ωB97M-V//ωB97X-D3(BJ) predicts that gaseous PtI2 (name: platinum diiodide) has a Pt 5d character of the vertically ionized orbital of 59 %, a Pt 6s character of the vertically ionized orbital of 29 %, an I 5p character of the vertically ionized orbital of 11 % and an rms radius of the hole orbital for vertical ionization of 1.4 angstrom.
ωB97M-V//ωB97X-D3(BJ) predicts that gaseous Pt(CO)2(PF3) (name: dicarbonyl(trifluorophosphine)platinum) has a Pt 5d character of the vertically ionized orbital of 44 %, a C 2p character of the vertically ionized orbital of 13 %, a P 3s character of the vertically ionized orbital of 11 %, an O 2p character of the vertically ionized orbital of 11 %, a P 3p character of the vertically ionized orbital of 6 % and a C 2s character of the vertically ionized orbital of 6 %.
ωB97M-V//ωB97X-D3(BJ) gives gaseous Pt(cod) (name: (1,5-cyclooctadiene)platinum) a Pt 5d character of the vertically ionized orbital of 61 %, a Pt 6s character of the vertically ionized orbital of 26 %, a C 2p character of the vertically ionized orbital of 11 % and an rms radius of the hole orbital for vertical ionization of 1.5 angstrom.
ωB97M-V//ωB97X-D3(BJ) predicts that gaseous PtMe3(OH) (name: hydroxotrimethylplatinum) has a Pt 5d character of the vertically ionized orbital of 47 %, an O 2p character of the vertically ionized orbital of 31 %, a C 2p character of the vertically ionized orbital of 9 %, a H 1s character of the vertically ionized orbital of 5 % and an rms radius of the hole orbital for vertical ionization of 1.7 angstrom.